formula & symmetry & case & method & electron affinity [eV] \\
\hline
PbSnTe2 & R-3m & (10-11) surface, ending in half a plane of Pb over Te, from the bulk band edges & HSE06 hybrid DFT & 3.63 \\